| formula | case | experimental value | functional | remark | surface energy γ [J m-2] |
|---|---|---|---|---|---|
| GaAs (gallium arsenide) | (110) surface, 10.0 Å thick | surface energy = 0.87 J/m² ((110) face, fracture energy, fracture experiments) | MS2 | doubtful: it includes the strain energy of another functional's geometry | 0.7 |